Calculations on a freestanding MgO thin film with (100) surfaces and 7 cation layers derived from the Fm-3m rocksalt structure (3×3 cell, bare, 1 Ba_Mg per 79 Å² cell, dopants in the second cation layer) with one-shot HSE06 on r2SCAN+rVV10 orbitals and geometries (remark: not checked against measurements; the k-mesh can miss a band edge) yield an IP (surface near the dopants) of 5.84 eV, an ionisation potential of the surface furthest from the dopants of 6.01 eV, a χ (dopant-side surface) of 1.30 eV, an EA (far face) of 1.48 eV and a calculated electronic band gap (counting any surface states) of 4.53 eV.

Calculations on a substrate-free TiO₂ film (tetragonal rutile, P42/mnm) with (110) orientation and 6 layers of cations (2×1 in-plane supercell, bare slab, 2 Ga replacing Ti plus 1 O vacancy in a 38 Å² cell, dopants in the topmost cation layer) with one-shot HSE06 on r2SCAN+rVV10 orbitals and geometries (remark: not checked against measurements; the k-mesh can miss a band edge) yield an IP (surface near the dopants) of 7.98 eV and an ionisation potential of the surface furthest from the dopants of 8.32 eV.

With one-shot HSE06 on r2SCAN+rVV10 orbitals and geometries, we obtain for an unsupported (0001)-oriented slab of 6 cation layers from the P-3m1 hexagonal polymorph of La₂O₃ (indexed on a 3.9 × 3.9 × 6.1 Å cell, 2×2 cell, bare, doped with 1 Hf for La and 1 N for O per 53 Å² cell, dopants in the outermost cation layer) (remark: not checked against measurements; includes a lasting rearrangement of the host; the k-mesh can miss a band edge) an IP (surface near the dopants) of 5.15 eV, an ionisation potential of the surface furthest from the dopants of 5.60 eV, a χ (dopant-side surface) of 1.12 eV, an EA (far face) of 1.57 eV and a calculated electronic band gap (counting any surface states) of 4.03 eV.

Calculations on a free-standing (100) film of 6 cation layers cut from β (C2/m) Ga2O3 (indexed on a 12.2 × 3.0 × 5.8 Å cell, 2×1 cell, bare, doped with 1 Sn for Ga and 1 N for O per 35 Å² cell, dopants in the second cation layer) with r2SCAN+rVV10 (remark: not checked against measurements; the k-mesh can miss a band edge) yield an IP (surface near the dopants) of 7.03 eV, an ionisation potential of the surface furthest from the dopants of 7.24 eV, a χ (dopant-side surface) of 4.37 eV, an EA (far face) of 4.59 eV and a calculated electronic band gap (counting any surface states) of 2.65 eV.

Calculations on a free-standing (011) film of 8 cation layers cut from polar orthorhombic (Pca21) Hf0.5Zr0.5O2 (polar axis c, Hf and Zr in alternate planes, bare) with HSE06 on r2SCAN+rVV10 geometries (remark: this method missed its lab check; it may have no barrier to the lower form; only metastable; the k-mesh can miss a band edge) yield a depth of the bulk valence band maximum below the vacuum level of the positive polar face of 6.01 eV and an E_vac − E_VBM(bulk) at the negative polar surface of 7.87 eV.

With one-shot HSE06 on r2SCAN+rVV10 orbitals and geometries, we obtain for an unsupported (100) nanosheet comprising 6 cationic layers of antipolar Pbca-HfO₂ (orientation referred to a 10.0 Å × 5.2 Å × 5.0 Å cell, in-plane strain εxx = εyy = -3%, uncovered faces) (remark: this method missed its lab check; it may have no barrier to the lower form; only metastable; the k-mesh can miss a band edge) an E_vac − E_VBM(bulk) on the side with the higher vacuum level of 9.09 eV and an E_vac − E_VBM(bulk) on the side with the lower vacuum level of 9.04 eV.

Calculations on a freestanding (100)-oriented Hf₀.₅Zr₀.₅O₂ thin film 6 cation layers thick, cut from the ferroelectric orthorhombic Pca2_1 phase (polar axis c, Hf and Zr in alternate planes, 1×2 cell, bare, doped with 1 La for Hf and 1 F for O per 51 Å² cell, dopants in the second cation layer at the face with the lower vacuum level before doping) with one-shot HSE06 on r2SCAN+rVV10 orbitals and geometries (remark: not checked against measurements; the k-mesh can miss a band edge) yield an E_vac − E_VBM at the face with the higher vacuum level before doping of 8.36 eV, an ionisation energy at the face with the lower vacuum level before doping of 8.75 eV, a χ at the face whose vacuum level was higher before doping of 2.98 eV, an electron affinity at the face with the lower vacuum level before doping of 3.38 eV and a calculated electronic band gap (counting any surface states) of 5.38 eV.

With r2SCAN+rVV10, we obtain for a freestanding (100)-oriented ZrO₂ thin film 6 cation layers thick, cut from the ferroelectric orthorhombic Pca2_1 phase (P ∥ c, bare 1×2 slab cell, 1 Ba-for-Zr substitution(s) and 1 O vacancy per 51 Å², dopants mid-film) (remark: not checked against measurements; the k-mesh can miss a band edge) an ionisation potential referenced to the higher of the two faces' vacuum levels of 7.57 eV, an ionization energy of the surface with the lower vacuum level of 6.75 eV, an EA (higher-vacuum-level surface) of 4.30 eV, a χ (surface with lower E_vac) of 3.47 eV and a calculated electronic band gap (counting any surface states) of 3.28 eV.